pristine Ta(110), surface Ta atom (bonded to 10 Ta, and to O of the adsorbate; level with the adsorbate-free surface's top heavy atom; one of 4 alike) beside intact adsorbed Mo(CO)6, adsorbed at a surface density of 0.81 × 10¹⁴ per cm²; r2SCAN on r2SCAN+rVV10 geometries; atoms-in-molecules (AIM) charge on Ta in the ground state: 0.18 e; QTAIM charge of Ta in the presence of the core hole, including the hole's charge: -0.51 e
WC in #187, diffusion of interstitial Ta; DFT (r2SCAN); Q_Bader(Ta), lowest-energy state: 1.76 e; magnetic moment of the tantalum atom in the minimum-energy configuration: 0 Bohr magnetons; defect relaxation volume in the ground state: 22.0 Å³; closest Ta-C contact in the lowest-energy structure: 2.21 angstrom; closest Ta-W contact in the lowest-energy structure: 2.83 angstrom